With DFT (PBE), we obtain for a sheet of trigonal MoSeTe (space group P3̄m1) (2 layers) an ionization energy of 5.43 eV.
Calculations on a sheet of 2H-WSSe (1 layer) with DFT (LDA) (remark: doubtful) yield an ionization energy of 5.33 eV.